Computed values

When O vacancy with added H near the amorphous La2O3/amorphous SiO2 interface (1.8 Å into the amorphous La2O3 from interface 1) is calculated with r2SCAN (remark: one site in one model; the glass itself may hold the carrier; the same calculation in HSE06 missed its lab check), the transition level above valence band of amorphous La2O3 (+1/0) is 3.37 eV.